PBEsol predicts that a Mn_Zn center in kesterite copper zinc tin sulfide (1 in 4) has a substitution energy of 0.64 eV.
r2SCAN+rVV10 gives a Ge_C center (site 3 of 8) in monoclinic Ti₃Si₅C₈ (Pm) (1 in 16) (remark: doubtful: it includes the strain energy of another functional's geometry) a substitution energy of 3.72 eV.
PET-OMAD-S (machine-learned potential) gives a Mg_Ga center (site 3 of 7) in rhombohedral Ga₇P₄As₂Sb (R3m) (1 in 21) a substitution energy of 0.17 eV.
PET-OMat-S (machine-learned potential) gives a Ta_Nb center (site 1 of 2) in trigonal ZrNb₂WN₄ (P3m1) (1 in 8) a substitution energy of -0.13 eV.
HSE06+D3(BJ) predicts that an O_S center (site 1 of 2) in rhombohedral tantalum(IV) sulfide (TaS₂) (R3̄m) (1 in 16) has a substitution energy of -1.30 eV.
SCAN+rVV10 gives Se substituting for P (next to 6 Hf and 3 Os) in HfOsP (P31m) (1 in 9) (remark: doubtful: it includes the strain energy of another functional's geometry) a substitution energy of 2.03 eV.
PET-MAD-S 1.6 (machine-learned potential) predicts that As substituting for Bi (8-fold site) in CuHf2Bi3 (P-4m2) (1 in 12) has a substitution energy of -0.93 eV.
r2SCAN gives an Au_Cd center in orthorhombic Cd₂ZnSe₃ (Imm2) (1 in 10) a substitution energy of 2.46 eV.